Calculated properties

Al6Re [Cmcm], 0.2 at.% excess Re by r²SCAN + transition-state theory with r²SCAN vibrations (remark: this method missed its lab check on diffusion in compounds; a lower path may exist) -> diffusion activation energy Q of Re along [010] for net transport, not tracer diffusion, at 300 °C 2.52 eV, log10 of the mass-transport (non-tracer) diffusion coefficient of Re along the b axis in cm²/s at 100 °C -36.4, log10 of the mass-transport (non-tracer) diffusion coefficient of Re along the b axis in cm²/s at 300 °C -24.5, log10 of the mass-transport (non-tracer) diffusion coefficient of Re along the b axis in cm²/s at 400 °C -21.2, pre-exponential D0 for net mass transport of Re along [010], non-tracer 0.004 cm²/s, activation volume ΔV* of the net-transport diffusion coefficient of Re along b (not the tracer coefficient) -0.22 atomic volumes